DFT results

We ran r²SCAN ΔSCF on an In atom (neighbours O at 2.09, 2.11, 2.19, 2.23 and 2.36 Å; nearest metal Ga at 2.90 Å; 2.26 Å from the defect) at an O vacancy (charge +2; the missing O was bonded to 1 In, 1 Ga and 2 Zn; nearest metals In at 2.3 Å, Zn at 2.4 Å, Zn at 2.5 Å, Ga at 2.8 Å and Zn at 3.4 Å) in low-density non-crystalline InGaZnO₄ (mass density 5.24 g/cm³) (remark: not checked against measurements; a learned potential made the glass; without the cell's charged background, about 0.2 eV higher per unit of positive charge) and found that its core-level In 3d binding-energy shift (relative to its element's mean in the defect-free film) is 0.85 eV.